{"compound": "Ti3NbFe4", "space_group": "P4/mmm", "method": "r2SCAN", "optical reflectivity R at 450 nm [%]": 48, "optical reflectivity R at 550 nm [%]": 49, "optical reflectivity R at 633 nm [%]": 52, "optical reflectivity R at 650 nm [%]": 52}
{"compound": "RbBiIn2Br6", "space_group": "R3", "method": "r2SCAN+rVV10", "calculated Eg [eV]": 2.69}
{"compound": "LaY3Al4O12", "space_group": "R32", "method": "r2SCAN", "number of electrons in occupied 3p states per Al atom": 0.6, "occupied Al 3p band center relative to the valence band maximum [eV]": -3.92, "number of electrons in occupied 2p states per O atom": 5.0, "occupied O 2p band center relative to the valence band maximum [eV]": -2.24}
{"compound": "Eu3Al2Ge4", "space_group": "C2/m, monoclinic", "method": "r2SCAN", "Al–Ge nearest-neighbor distance [angstrom]": 2.51, "distance between nearest germanium atoms [angstrom]": 2.60, "Eu–Ge nearest-neighbor distance [angstrom]": 3.02}
{"compound": "MgAl2TeO6", "space_group": "C2/c, monoclinic", "method": "HSE06", "calculated Eg [eV]": 4.52}
{"compound": "MgSc2MoO6", "space_group": "P1, triclinic", "method": "r2SCAN+U", "single-crystal elastic constant C44 [GPa]": 85.8, "single-crystal elastic constant C55 [GPa]": 79.2, "single-crystal elastic constant C66 [GPa]": 75.9, "single-crystal elastic constant C14 [GPa]": 13.4, "single-crystal elastic constant C15 [GPa]": -7.8, "single-crystal elastic constant C16 [GPa]": -11.0}
{"compound": "ZrSe2Br2", "space_group": "P-1, triclinic", "method": "r2SCAN+rVV10 shifted to the HSE06 gap", "n∞": 2.44, "electronic part of the relative permittivity (εel)": 5.96, "refractive index at 589 nm": 2.71, "optical birefringence (λ → ∞)": 0.133, "589 nm birefringence": 0.102, "direct absorption onset at α = 1 μm⁻¹ [eV]": 2.12}
{"compound": "LaNi2Pt", "space_group": "R-3m, rhombohedral", "method": "r2SCAN", "Ni–Pt nearest-neighbor distance [angstrom]": 2.50, "La–Ni nearest-neighbor distance [angstrom]": 2.60}
{"compound": "CaLa2Y2", "space_group": "P4/mbm", "method": "r2SCAN", "average Bader volume per Ca atom [Å3]": 20.5, "average Bader volume per La atom [Å3]": 42.1, "average Bader volume per Y atom [Å3]": 39.8}
{"compound": "Li3NiAl2O6", "space_group": "P-1", "method": "r2SCAN+U", "electron band mass [m₀]": 6.90}
{"compound": "TiCu2Al3", "space_group": "Cmmm", "method": "r2SCAN", "average volume per atom [Å3/atom]": 14.1}
{"compound": "Sr4ZnN", "space_group": "C2/m, monoclinic", "method": "r2SCAN+rVV10", "Sr–N nearest-neighbor distance [angstrom]": 2.46, "distance between nearest zinc atoms [angstrom]": 2.99}
{"compound": "Mg6Ir7Al16", "space_group": "Fm-3m, cubic", "method": "r2SCAN", "average Bader volume per Mg atom [Å3]": 7.3, "average Bader volume per Ir atom [Å3]": 42.1, "average Bader volume per Al atom [Å3]": 7.6}
{"compound": "Rb2KAmCl6", "space_group": "R-3m, rhombohedral", "method": "r2SCAN+rVV10", "μ0M [T]": 0.19}
{"compound": "Y2Pd4AlSn", "space_group": "P-3m1, trigonal", "method": "r2SCAN", "DOS at EF [per eV per atom]": 0.57}
{"compound": "K3ZnBr5", "space_group": "I4/mcm, tetragonal", "method": "r2SCAN+rVV10 shifted to the HSE06 gap", "ordinary refractive index at 589 nm": 1.76, "n (E ∥ c, λ = 589 nm)": 1.77}
{"compound": "La2ScVO6", "space_group": "P21/c, monoclinic", "method": "r2SCAN+U", "single-crystal elastic constant C46 [GPa]": -0.2}
{"compound": "CoCu", "space_group": "R-3m, rhombohedral", "method": "r2SCAN", "Co 3d partial density of states at the Fermi level per eV per Co atom": 0.66, "Cu 3d partial density of states at the Fermi level per eV per Cu atom": 0.12}
{"compound": "RhCuGa4", "space_group": "I41/amd, tetragonal", "method": "r2SCAN", "number of electrons in occupied 4d states per Rh atom": 8.4, "centroid of the occupied Rh 4d PDOS (EF = 0) [eV]": -2.79, "number of electrons in occupied 3d states per Cu atom": 9.7, "centroid of the occupied Cu 3d PDOS (EF = 0) [eV]": -3.86, "number of electrons in occupied 4s states per Ga atom": 1.1, "centroid of the occupied Ga 4s PDOS (EF = 0) [eV]": -6.58}
{"compound": "Zr3Ti2Si3", "space_group": "P63/mcm, hexagonal", "method": "r2SCAN", "magnitude of e²qQ/h at the Ti site [MHz]": 2.42, "max. NQR freq. (Ti) [MHz]": 0.518, "principal EFG component Vzz at the Si site [×10²¹ V/m²]": 2.99, "EFG asymmetry (Si)": 0.00}
{"compound": "Ag9GaS6", "space_group": "P1, triclinic", "method": "r2SCAN", "electron band mass [m₀]": 0.13}
{"compound": "SrScGa2", "space_group": "P4/mmm", "method": "r2SCAN", "avg. Bader charge (Sr) [e]": 1.25, "avg. Bader charge (Sc) [e]": 1.42, "avg. Bader charge (Ga) [e]": -1.34}
{"compound": "SrNi4SbAs2", "space_group": "P4/mmm, tetragonal", "method": "r2SCAN", "principal EFG component Vzz at the As site [×10²¹ V/m²]": -0.31, "EFG asymmetry (As)": 0.00, "magnitude of e²qQ/h at the As site [MHz]": 2.30, "max. NQR freq. (As) [MHz]": 1.15}
{"compound": "LiCuPu2O2Se2", "space_group": "P-4m2, tetragonal", "method": "r2SCAN", "net magnetic moment μ [Bohr magnetons per atom]": 1.25}
{"compound": "SrGe5Br12", "space_group": "C2/m, monoclinic", "method": "r2SCAN+rVV10", "E_hull [meV per atom]": 31, "E_coh [eV atom⁻¹]": 3.07, "calculated density [g/cm^3]": 4.29}
{"compound": "ScMn3Ge2", "space_group": "P63/mmc, hexagonal", "method": "r2SCAN", "shear modulus [GPa]": 30.7, "elastic modulus [GPa]": 82.2, "Poisson's coefficient ν": 0.34, "calculated density [g/cm^3]": 6.00, "K [GPa]": 84.5, "universal anisotropy index (5G_V/GR + KV/KR − 6)": 0.69}
{"compound": "Sr3C3Te", "space_group": "P-6m2, hexagonal", "method": "r2SCAN shifted to the HSE06 gap", "ordinary refractive index at 589 nm": 2.31, "n (E ∥ c, λ = 589 nm)": 3.39}
{"compound": "SnPo", "space_group": "R3m, rhombohedral", "method": "r2SCAN+rVV10", "DOS(EF) (with SOC) [per eV per atom]": 0.008}
{"compound": "LaFe2SiP", "space_group": "I4mm", "method": "r2SCAN", "largest sphere-integrated spin magnetisation [μB]": 2.27, "stabilization energy of the best altermagnetic state over the best competing magnetic state [meV per magnetic atom]": -90}
{"compound": "Ca3Mg4Ge4", "space_group": "Immm", "method": "r2SCAN", "number of electrons in occupied 4s states per Ge atom": 1.7, "centroid of the occupied Ge 4s PDOS (EF = 0) [eV]": -8.68, "number of electrons in occupied 4p states per Ge atom": 4.3, "centroid of the occupied Ge 4p PDOS (EF = 0) [eV]": -2.42}
{"compound": "Pa2TeO8", "space_group": "C2/m, monoclinic", "method": "r2SCAN", "single-crystal elastic constant C11 [GPa]": 342, "single-crystal elastic constant C12 [GPa]": 65.9, "single-crystal elastic constant C13 [GPa]": 122, "single-crystal elastic constant C22 [GPa]": 400, "single-crystal elastic constant C23 [GPa]": 96.2, "single-crystal elastic constant C33 [GPa]": 242}
{"compound": "C10H10Cl2Cr2N2O6", "space_group": "P21/c", "method": "r2SCAN+rVV10 shifted to the HSE06 gap", "n (λ = 589 nm, E at 51° to a)": 1.83, "refractive index n along [010] at λ = 589 nm": 2.05, "n at 589 nm along the indicatrix axis 31° from the crystallographic c axis": 2.05}